We ran HSE03 on cubic ZrCu3LiTe4 in P-43m (+2.4% shear strain between [001] and [110]) and found that its calculated bandgap is 1.97 eV.